Computed values

hybrid DFT (HSE06) gives SrGaB2S3O3 in P1 a formation energy of -1.53 eV/atom. DFT (r2SCAN) gives Ti2MoGa in P4/mmm an elastic constant C13 of 101.2 GPa, an elastic constant C33 of 229.6 GPa, an elastic constant C44 of 54.39 GPa, a Poisson's ratio (Hill average) of 0.322, a longitudinal speed of sound in a polycrystal of 5.806 km/s and a transverse speed of sound in a polycrystal of 2.973 km/s.